DFT results

- substitutionally Mo-doped Zn2SnO4 (P4122) (12.5% of Sn sites, 1.5×10²¹ cm⁻³), periodic array of neutral dopants, at the undoped r2SCAN lattice, no spin-orbit coupling: DFT-r2SCAN (remark: not checked against measurements) computed average energy above E_v of the dopant-induced gap band in the majority-spin channel 1.79 eV, computed lower edge of the spin-up (majority) impurity band in the bandgap relative to E_V 1.68 eV, computed upper limit of the majority-spin band of impurity gap states above the valence-band maximum (VBM) 1.89 eV, in-gap impurity band filling (majority spin) 100 %, weight of the majority-spin in-gap impurity states on the Mo site 73 %, in-gap IB weight on the NN atoms of Mo (majority spin, ↑) 16 %
- monoclinic HfO2 in P21/c, Lu on Hf's site next to Ti on Hf's site, charge +1, spin 1, about C1 symmetry, nucleus: Hf with 7 O at 2.03 to 2.21 Å, 4.46 Å from the atom with the most spin: PBEsol on HSE06 geometries integrated spin magnetization in the atom's Voronoi volume -0.011 electrons
- Ti2N in P42/mnm, interstitial Fe: DFT-r2SCAN Fe site moment, m(Fe) 0.55 Bohr magnetons, Ω_rel 9.4 Å^3, nearest Fe–Ti separation 2.07 Å, nearest Fe–N separation 2.22 Å
- CaO in Fm-3m, (110) surface, 15.2 Å slab, relaxed in the 1×1 cell, cut between atomic planes 1.69 Å apart, with Ca and O outermost on both sides, for the O atom 0.03 Å below the outermost atom: DFT-r2SCAN vertical shift from the bulk lattice site (positive towards the vacuum) -0.15 Å, lateral displacement relative to the bulk-terminated position 0.00 Å, partial charge from Bader analysis -1.52 e, nearest O–Ca separation 2.256 Å
- bare WC(0001), ending in W, ordered monolayer of the amine C10H6F17N (R-NH2 → RNH2*, R = 1H,1H,2H,2H-perfluorodecyl), 2.28 molecules per nm², 1 per cell: BEEF-vdW on rev-vdW-DF2 geometries (remark: not checked against measurements) grafting energy per molecule from the vapour onto the ungrafted surface (favourable when negative) -1.75 eV, work function of the bare surface 5.09 eV
- monoclinic ZrO2 in P21/c, Ga on Zr's site, charge 0, spin 1/2, about C1 symmetry, nucleus: O with 3 Zr at 2.05 to 2.20 Å, 2.73 Å from the atom with the most spin: PBEsol on HSE06 geometries (remark: a lower, rearranged state exists) a_iso(¹⁷O) -7.23 MHz, anisotropic ¹⁷O hyperfine coupling constant b (A∥ = a + 2b) -12.7 MHz, integrated spin magnetization in the atom's Voronoi volume 0.081 electrons
- Q³ α-cristobalite SiO2(101) surface (4.9 SiOH nm⁻²), gain peak (mostly the O-H stretch of OH bonded to Si) in the infrared difference spectrum (after less before, reacting groups only, field normal to the surface, 20 cm-1 line width) of the step Hf-O-H* + TiCl4 → Hf-O-TiCl3* + HCl (earlier: HfCl4 binds at O-H and loses Cl as HCl, then H2O replaces the grafted group's Cl with OH, releasing HCl (three times)), 1.6 nm² cell: r2SCAN+rVV10 (remark: such values missed their lab check in r2SCAN+rVV10; the product may have lower forms) ω_harm 3827 cm^-1
- amorphous Ga-Zn oxide (Ga:Zn = 1:2), O atom (bonded to 2 Ga and 1 Zn; 3.91 Å from the defect) at an O vacancy (charge +2; the missing O was bonded to 3 Zn; nearest metals Zn at 2.1 Å, Zn at 2.7 Å, Zn at 2.7 Å, Ga at 3.2 Å and Zn at 3.3 Å): HSE06 on r2SCAN geometries (remark: such values missed their lab check; a learned potential made the glass; includes a lasting rearrangement of the glass) electric quadrupole coupling constant C_Q of the O-17 nucleus 5.47 MHz